Simulation summary

With DFT-r2SCAN, we obtain for a sheet of Sn2GeSe6 (both in-plane lattice constants changed by +1%) a strain-induced change in total energy of 2.149 meV per atom and a mean in-plane stress (σ_xx + σ_yy)/2 (negative in compression) of 0.866 N/m.
With PET-OMat-S (machine-learned potential), we obtain for Ag3In2Sn2 (I4mm) (+1% biaxial strain in the (001) plane) a strain-induced change in total energy of 0.534 meV per atom and an average in-plane stress (tensile positive) of 0.373 GPa.
Calculations on CuAuSn (I4/mmm, tetragonal) ((001) plane strained biaxially by +2%) with HSE12s (remark: doubtful) yield a strain-induced change in total energy of 6.641 meV per atom.
Calculations on Hf3Ti2In3 (Immm, orthorhombic) (+3.6% shear deformation between [001] and [100]) with PET-MAD-S 1.6 (machine-learned potential) yield a strain-induced change in total energy of 4.717 meV per atom and a shear stress of 2.099 GPa.
With PET-MAD-S 1.6 (machine-learned potential), we obtain for Rh3Zn2Sb (P-3m1, trigonal) (-1.6% [11-20] uniaxial strain) a strain-induced change in total energy of 1.640 meV per atom and a uniaxial tensile stress (negative in compression) of -2.191 GPa.
With PET-OMAD-S (machine-learned potential), we obtain for Pb5SnSe6 (P-3m1, trigonal) ([0001] axis strained by +3%, remaining dimensions unchanged) a strain-induced change in total energy of 4.845 meV per atom and a uniaxial tensile stress (negative in compression) of 1.827 GPa.
Calculations on Ti2CuAl3 (P6_3/mmc, hexagonal) (+1.2% shear deformation between [11-20] and [0001]) with PET-OMat-S (machine-learned potential) yield a strain-induced change in total energy of 0.533 meV per atom and a shear stress of 0.933 GPa.
Calculations on scheelite-type CaMoO4 (I4_1/a, tetragonal) ((001) plane strained biaxially by -1%) with DFT (LDA) yield a strain-induced change in total energy of 1.616 meV per atom and an average in-plane stress (tensile positive) of -2.178 GPa.